{"compound": "Ba2SiSe3S", "space_group": "P21/m", "method": "r²SCAN+rVV10", "electron mass parallel to the b-axis [mₑ]": 0.55, "electron effective mass along the c axis [mₑ]": 0.77, "effective electron mass along a* [mₑ]": 2.8}
{"compound": "MnScCl₆", "space_group": "#5", "method": "r²SCAN+U+rVV10", "electron effective mass at 7° from [101] [mₑ]": 2.3, "electron mass parallel to the b-axis [mₑ]": 3.5, "electron effective mass at 7° from [101̄] [mₑ]": 3.7}
{"compound": "C₄H₄O₄Br₂", "space_group": "#15", "method": "r²SCAN+rVV10", "me* at 13° from the ab-plane normal [mₑ]": 1.9, "effective mass of electrons at an angle of 13° to the crystallographic a axis [mₑ]": 3.1, "electron mass parallel to the b-axis [mₑ]": 11}
{"compound": "Pa2MoO6", "space_group": "I4/mmm", "method": "DFT-r2SCAN", "electron eff. mass (ab plane) [mₑ]": 1.9, "electron effective mass along the c axis [mₑ]": 0.92}
{"compound": "CsCeMnSe3", "space_group": "Cmcm", "method": "r²SCAN+rVV10", "electron effective mass along the c axis [mₑ]": 2.8}
{"compound": "CdHF", "space_group": "#69", "method": "r²SCAN+rVV10", "electron effective mass along the c axis [mₑ]": 0.087, "electron mass parallel to the b-axis [mₑ]": 0.50, "effective electron mass in the a direction [mₑ]": 0.51}
{"compound": "Ba2VS4", "space_group": "P21/m", "method": "r²SCAN+rVV10", "electron mass parallel to the b-axis [mₑ]": 2.7, "effective mass of electrons at an angle of 13° to the crystallographic a axis [mₑ]": 2.8, "me* at 13° from the ab-plane normal [mₑ]": 11}
{"compound": "Ba3PbTe4", "space_group": "Pmmm", "method": "r²SCAN+rVV10", "electron mass parallel to the b-axis [mₑ]": 0.076, "effective electron mass in the a direction [mₑ]": 1.6}
{"compound": "Cs₃Na₃MnCl₈", "space_group": "#166", "method": "r²SCAN+U+rVV10", "electron eff. mass (ab plane) [mₑ]": 0.48, "electron effective mass along the c axis [mₑ]": 0.52}
{"compound": "Rb₂U₃O₈(IO₃)₄", "space_group": "#2", "method": "DFT-r2SCAN", "effective electron mass in the a direction [mₑ]": 12}
{"compound": "CeCuNTe", "space_group": "P4/nmm", "method": "DFT-r2SCAN", "electron eff. mass (ab plane) [mₑ]": 9.0, "electron effective mass along the c axis [mₑ]": 7.1}
{"compound": "Sr₃SnS₄", "space_group": "#25", "method": "r²SCAN+rVV10", "electron effective mass along the c axis [mₑ]": 0.15, "effective electron mass in the a direction [mₑ]": 0.32, "electron mass parallel to the b-axis [mₑ]": 43}
{"compound": "CuMnSbO6", "space_group": "P42nm", "method": "r²SCAN+U", "electron eff. mass (ab plane) [mₑ]": 3.3, "electron effective mass along the c axis [mₑ]": 3.7}